Task: estimate the r2SCAN ΔSCF on r2SCAN+rVV10 geometries result for a surface O atom (bonded to H and Si, and to Sc of the adsorbate; 0.2 Å above the adsorbate-free surface's top heavy atom) beside intact adsorbed Sc(MeCp)3 on hydroxylated α-cristobalite SiO$_{2}$(101) (single silanols, 4.9 OH/nm²) (at a coverage of 0.61/nm²) (remark: its lab check passed, but had no case like this; partly dissociated, with a bond stretched by over 18%).
Answer: O 1s core-level binding energy (CLBE, from the surface's pre-adsorption vacuum level, aligned to one measured peak) 538.83 eV, binding energy offset of the oxygen 1s photoemission peak from the substrate's own peak 0.86 eV, O 1s core-level shift excluding final-state screening, relative to the same line of the substrate 0.86 eV and O 1s final-state shift vs. the substrate line 0.00 eV

Task: estimate the PBEsol ΔSCF on r2SCAN+rVV10 geometries result for a surface O atom (bonded to 4 La; 0.7 Å below the adsorbate-free surface's top heavy atom) beside intact adsorbed hexafluoroacetylacetone (enol) on pristine (0001) facet of hexagonal-phase La$_{2}$O$_{3}$ (at a coverage of 0.83/nm²) (remark: its lab check passed, but had no case like this; a little less sure, as it converged slowly).
Answer: O 1s core-level binding energy (CLBE, from the surface's pre-adsorption vacuum level, aligned to one measured peak) 533.33 eV

Task: estimate the HSE06 ΔSCF on r2SCAN+rVV10 geometries result for an O atom (in CH3O; bonded to C, and to Ti of the surface) of the adsorbed product of the step MeOH → OMe* + H* (MeOH dissociates at a bond to H) on pristine rutile TiO$_{2}$(110) (at a coverage of 0.87/nm²) (remark: the product may have lower forms).
Answer: O 1s core-level binding energy (CLBE, from the surface's pre-adsorption vacuum level, aligned to one measured peak) 537.03 eV and binding energy offset of the oxygen 1s photoemission peak from the substrate's own peak 0.89 eV

Task: estimate the RPBE ΔSCF on r2SCAN+rVV10 geometries result for a surface O atom (bonded to 3 Mo, and to Hf of the adsorbate; 0.2 Å above the adsorbate-free surface's top heavy atom) beside intact adsorbed HfCp2Cl2 on O-covered Mo(110) (0.50 ML, threefold sites, 2×1) (at a coverage of 0.89/nm²) (remark: its lab check passed, but had no case like this).
Answer: O 1s core-level binding energy relative to E$_{F}$ (calibrated against one experimental peak) 530.74 eV

Task: estimate the HSE06 ΔSCF on r2SCAN+rVV10 geometries result for a surface O atom (bonded to 2 Hf, and to Al of the adsorbate; 1.4 Å below the adsorbate-free surface's top heavy atom) beside the adsorbed product of the step O-AlMe2* + H2O → O-AlMe(OH)* + CH4 (earlier: AlMe3 monomer binds at O-H and loses Me as CH4) on a-HfO$_{2}$ (6.7 OH/nm²) (at a coverage of 0.84/nm²) (remark: its lab check passed, but had no case like this; one small patch, and a learned potential made the glass; the product may have lower forms).
Answer: O 1s core-level binding energy (CLBE, from the surface's pre-adsorption vacuum level, aligned to one measured peak) 535.10 eV and binding energy offset of the oxygen 1s photoemission peak from the substrate's own peak 0.75 eV

Q: What does HSE06 ΔSCF on r2SCAN+rVV10 geometries give for a surface O atom (bonded to 3 Zr, and to C of the adsorbate; 0.6 Å below the adsorbate-free surface's top heavy atom) beside intact adsorbed hexafluorobutadiene on ZrO$_{2}$($\bar{1}$11) (monoclinic, hydroxylated, bridging OH at 4.5 nm⁻²) (at a coverage of 0.75/nm²) (remark: its lab check passed, but had no case like this)?
A: The O 1s core-level binding energy (CLBE, from the surface's pre-adsorption vacuum level, aligned to one measured peak) is 536.84 eV and the binding energy offset of the oxygen 1s photoemission peak from the substrate's own peak is 2.21 eV.

Q: What does HSE06 ΔSCF on r2SCAN+rVV10 geometries give for an O atom (in a molecule with no bond to the surface; bonded to C and Hf; one of 4 alike) of intact adsorbed Hf(OtBu)4 on hydroxylated α-Al$_{2}$O$_{3}$ (0001) facet with bridge-bonded OH at a surface concentration of 15.3/nm² (at a coverage of 0.73/nm²) (remark: its lab check passed, but had no case like this)?
A: The O 1s core-level binding energy (CLBE, from the surface's pre-adsorption vacuum level, aligned to one measured peak) is 535.62 eV and the binding energy offset of the oxygen 1s photoemission peak from the substrate's own peak is 1.47 eV.

Task: estimate the r2SCAN ΔSCF on r2SCAN+rVV10 geometries result for a surface O atom (bonded to 2 Ga, and to Ga of the adsorbate; 0.1 Å below the adsorbate-free surface's top heavy atom) beside reacted GaEt3 (split into C4H10Ga (on O) and C2H5 (on Ga)) on clean (010) surface of β-Ga$_{2}$O$_{3}$ (at a coverage of 0.73/nm²) (remark: its lab check passed, but had no case like this; the surface is metastable, as it has a lower form; other products may be lower).
Answer: O 1s core-level binding energy (CLBE, from the surface's pre-adsorption vacuum level, aligned to one measured peak) 536.34 eV, binding energy offset of the oxygen 1s photoemission peak from the substrate's own peak 0.00 eV, O 1s core-level shift excluding final-state screening, relative to the same line of the substrate 0.07 eV and O 1s final-state shift vs. the substrate line -0.07 eV

Q: What does LAK ΔSCF on r2SCAN geometries give for an added O atom (bonded to 2 Hf at 1.93 to 1.97 Å with an angle of 111°; 4.1 Å into the monoclinic HfO2(010) from the electrode's outer plane) at interstitial O (4.1 Å into the monoclinic HfO2(010) from the electrode's outer plane) in a stack of monoclinic HfO2(010) between TiN(001) electrodes (remark: atoms' shifts narrowly missed their lab check; one small model of the interface; the stack has a lower, rebuilt form; includes a wider rearrangement of the stack; atoms move off their sites; the oxide's binding energies are probably too high)?
A: The O 1s BE (vs. E$_{F}$, calibrated to one measured line) is 530.09 eV.

Task: estimate the HSE06 ΔSCF on r2SCAN+rVV10 geometries result for a surface O atom (bonded to H and Zn; accepting an H bond from O; 0.6 Å above the adsorbate-free surface's top heavy atom; one of 2 alike) beside intact adsorbed H2O2 on hydroxylated wz-ZnO(0001) (5.6 μ-OH nm⁻²) (at a coverage of 0.92/nm²) (remark: the slab has an unscreened polarization field; the slab's own field lowers the top's lines by roughly 0.2 eV against the substrate's; at best metastable, as a reacted form is lower; a bond of the surface opens).
Answer: O 1s core-level binding energy (CLBE, from the surface's pre-adsorption vacuum level, aligned to one measured peak) 534.51 eV and binding energy offset of the oxygen 1s photoemission peak from the substrate's own peak 1.40 eV

Task: estimate the PBEsol ΔSCF on r2SCAN+rVV10 geometries result for a surface O atom (bonded to H and In, and to Zn of the adsorbate; 0.8 Å above the adsorbate-free surface's top heavy atom) beside the adsorbed product of the step O-ZnEt* + H2O → O-Zn(OH)* + C2H6 (earlier: ZnEt2 binds at O-H and loses Et as C2H6) on OH-terminated bixbyite In$_{2}$O$_{3}$(111) with a bridging OH density of 3.4 nm⁻² (at a coverage of 0.56/nm²) (remark: its lab check passed, but had no case like this; the product may have lower forms).
Answer: O 1s core-level binding energy (CLBE, from the surface's pre-adsorption vacuum level, aligned to one measured peak) 536.23 eV and binding energy offset of the oxygen 1s photoemission peak from the substrate's own peak 2.17 eV

Q: What does r2SCAN ΔSCF on r2SCAN+rVV10 geometries give for an O atom (bonded to C; O-C 1.14 Å; one of 2 alike) of intact adsorbed Co2(CO)8 on pristine Cu(111) (at a coverage of 1.14/nm²) (remark: its lab check passed, but had no case like this; at best metastable, as a reacted form is lower; a charge-transfer final state, so the main line may lie higher)?
A: The O 1s core-level binding energy relative to E$_{F}$ (calibrated against one experimental peak) is 533.37 eV.

Task: estimate the PBEsol ΔSCF on r2SCAN+rVV10 geometries result for an O atom (in ClMoO2; bonded to Mo, and to 2 Co of the surface) of the adsorbed product of the step MoO2Cl2 → MoO2Cl* + Cl* on pristine Co(0001) (at a coverage of 1.19/nm²) (remark: its lab check passed, but had no case like this; the product may have lower forms).
Answer: O 1s core-level binding energy relative to E$_{F}$ (calibrated against one experimental peak) 530.64 eV